{"formula": "zincblende GaP", "sg": "F-43m", "case": "P monovacancy, charge 0, spin 1/2, about Cs symmetry, nucleus: P with 4 Ga at 2.35 to 2.37 Å, 2.35 Å from the atom with the most spin, mean of 2 alike", "xc": "HSE06 hybrid DFT", "remark": "this charge is never the stable one; the isotropic part lacks core polarization", "A_iso(³¹P) [MHz]": 78.2, "³¹P anisotropic hyperfine coupling constant b (A∥ = a + 2b) [MHz]": 12.1}
{"formula": "cubic InP", "sg": "F-43m", "case": "indium–phosphorus divacancy (V_In–V_P), charge -1, spin 1/2, about C3v symmetry, nucleus: P with 4 In at 2.53 to 2.58 Å, 2.53 Å from the atom with the most spin, mean of 3 alike", "xc": "DD-PBE0 on HSE06 geometries", "remark": "this charge is never the stable one; the isotropic part lacks core polarization", "A_iso(³¹P) [MHz]": 27.7, "³¹P anisotropic hyperfine coupling constant b (A∥ = a + 2b) [MHz]": 10.3}